First-principles data

We ran DFT-r2SCAN on ScCdAsSe (space group P3m1) and found that its net magnetic moment μ is 0.00 Bohr magnetons per atom.